r²SCAN gives a chlorine substitutional on carbon (site 2 of 2) in Ti5C4N [R-3m, No. 166] (1/16 substitution) an a-axis length of 3.069 Å, a length of lattice vector c of 37.66 Å, an average distance from the dopant site to its 6 nearest neighbors of 2.350 Å and a change in average atomic volume of 2.392 %.

PBEsol gives a silicon substitutional on germanium (site 5 of 5) in Sn6CGe5 [P1, No. 1] (1/10 substitution) an a-axis length of 4.166 Å, a unit cell dimension b of 7.314 Å, a length of lattice vector c of 11.11 Å, an average distance from the dopant site to its 4 nearest neighbors of 2.563 Å and a change in average atomic volume of -0.535 %.

r²SCAN gives Ga3Al3AsSb5 [Pm] an a-axis length of 7.449 Å, a unit cell dimension b of 4.298 Å and a length of lattice vector c of 10.52 Å.

r²SCAN predicts that Al2RhLa [Cmcm, No. 63] has an a-axis length of 4.277 Å, a unit cell dimension b of 10.61 Å, a length of lattice vector c of 7.295 Å, a density of 5.937 g/cc, a mean nearest-neighbor separation of 2.622 Å and a shortest interatomic contact of 2.566 Å.

r²SCAN predicts that a barium substitutional on strontium (next to 6 Au and 12 Pd) in Au5Pd5Sr2 [Pmmm, No. 47] (1/4 substitution) has an a-axis length of 4.464 Å, a unit cell dimension b of 5.578 Å, a length of lattice vector c of 9.710 Å, an average distance from the dopant site to its 18 nearest neighbors of 3.471 Å and a change in average atomic volume of 1.086 %.

r²SCAN predicts that In2Ga3N3As2 [Cm] has an a-axis length of 11.95 Å, a unit cell dimension b of 3.616 Å, a length of lattice vector c of 8.996 Å, a density of 6.220 g/cc, a mean nearest-neighbor separation of 2.106 Å and an interaxial angle β in the conventional cell of 120.0 degrees.

r²SCAN predicts that NaIrPb2O6 [R3] has an a-axis length of 5.668 Å and a length of lattice vector c of 14.66 Å.

r²SCAN predicts that Zn substituting for Co in CsCl-type CoSi [Pm-3m] (3.12% Zn) has an a-axis length of 2.770 Å, an average distance from the dopant site to its 8 nearest neighbors of 2.470 Å and a change in average atomic volume of 0.814 %.